First-principles data

formula  symmetry  case  functional  result
monoclinic ordered Sn0.4Ge0.6  #8  antimony-on-germanium substitution (site 5 of 6), Sb doping level: 5.56%  PBE+D3  density of states within about 0.4 eV of the Fermi level 0.124 states/eV per atom
trigonal AlNbHfC  #164  -  DFT (PBEsol)  lattice constant a 3.172 Å; lattice constant c 14.06 Å